Calculated properties

Formula; Case; Method; Remark; ¹⁷O quadrupole coupling constant (C_Q) [MHz]
amorphous In-Ga-Zn oxide (In:Ga:Zn = 3:2:1); "O atom (bonded to 2 In and 1 Ga; 3.67 Å from the defect) at an O vacancy (charge 0; the missing O was bonded to 2 In and 1 Ga; nearest metals In at 1.5 Å, In at 1.8 Å, Ga at 2.2 Å, In at 3.6 Å and Ga at 3.7 Å)"; LAK on r2SCAN geometries; "such values missed their lab check; a learned potential made the glass; the structure isn't a minimum in HSE06; the sign means little, as η is near 1"; 2.99